formula	symmetry	system	functional	remark	average electron effective mass [m0]
InGa3S4	R3m, rhombohedral	at 8 GPa	rev-vdW-DF2	-	0.42
Ga4AlInN6	R3, rhombohedral	-	DFT-PBEsol	-	0.17
Sr3Hf2S7	I4/mmm	on the lattice of Ba3Hf2S7	DFT-PBEsol	-	0.23
MgSnP2O8	C2/m, monoclinic	-	DFT-r2SCAN	-	0.57
SbIn3S4Te2	Cm, monoclinic	-	DFT-PBEsol	-	0.73
AgP3O8	C2/m, monoclinic	-	DFT (LDA)	doubtful: it relaxed to a cell whose proportions differ from the given one's by over 8%	0.52
LuInCl6	C2/m, monoclinic	-	vdW-DF-cx	-	1.14
B2Al3N4P	I-4m2, tetragonal	-	TM	-	0.40
Zn3HgS2Se2	R3m, rhombohedral	-	DFT-r2SCAN	-	0.12
PbZn3SSe3	Pmm2, orthorhombic	+1.5% uniaxial strain along [010], other dimensions held	GLLB-SC	-	0.31
Pb2CdS2Se	C2/m, monoclinic	-	DFT-PBEsol	doubtful: the gap is so narrow that the bands may be inverted	0.18
InSc3N4	Imm2, orthorhombic	-	DFT-PBEsol	-	0.61